Computed values

At the DFT (r2SCAN) level, the (021) surface of Y5Ga3 (space group C2/m) (ending in Y over Y and Ga) shows a vertical relaxation of surface yttrium (negative towards the centre of the slab) of -0.29 Å.
At the DFT (r2SCAN) level, the (0001) surface of C14 TiCr2 (space group P63/mmc) (ending in half a plane of Cr over Ti) shows a vertical relaxation of surface chromium (negative towards the centre of the slab) of -0.27 Å.